Simulation summary

[HSE] TlTaF6 (Fm-3m), (001) surface, 9.4 Å film: electron affinity χ = 2.39 eV
[HSE] Ca4PBr5(010) surface (C2/m), 6.2 Å film: electron affinity χ = 2.59 eV
[r2SCAN+D3(BJ)] Lu2CAt2 (P-3m1), sheet, 2 layers: electron affinity χ = 4.06 eV
[r²SCAN] Fr4HfTe4(110) surface (I-42m), 10.9 Å film: electron affinity χ = 1.66 eV
[GGA-PBEsol] K2TlBr3(010) surface (Immm), 16.3 Å film: electron affinity χ = 1.84 eV
[HISS] AgZn2GaO4 (I-42m), (100) surface, 9.6 Å film: electron affinity χ = 5.59 eV
[r²SCAN] ZnBi2O6 (P-31m), (10-10) surface, 9.5 Å film: electron affinity χ = 6.42 eV
[r²SCAN] Rb5Cl4I(010) surface (C2/m), 9.4 Å film: electron affinity χ = 1.09 eV